Simulation summary

crystal, space group, case, functional, remark, result
ordered In0.6Al0.4As0.4Sb0.6(11-20), #160, t_film = 8.9 Å, DFT-PBE, -, electron affinity 3.88 eV
ordered SrHf0.5Zr0.5O3, #127, -, DFT-PBEsol, doubtful, hole mass (harmonic mean over directions) 2.622 m_e
ScAlO3, C2/m, "(001) surface, 12.8 Å film", DFT-PBE, -, electron affinity 2.18 eV
WVO4, #65, -, DFT-PBE, -, density of states within about 0.2 eV of the Fermi level 0.454 states/eV per atom; spin polarisation near the Fermi level 57.00 %; largest spin moment on one atom 1.348 μB
Ni3Zn2Sn2, #12, -, DFT-PBEsol, -, volume 15.9 Å³ per atom
ScGaO3, #148, "Zn_Sc center, 1/8 substitution", DFT-PBE, -, substitution energy 6.99 eV
Ga3TeSeS, -, two-dimensional structure, DFT (LDA), doubtful: it includes the strain energy of another functional's geometry, formation energy -0.47 eV per atom
LaCu2In, -, "(110) slab, slab thickness of about 7 Å", DFT-r2SCAN, -, work function 3.22 eV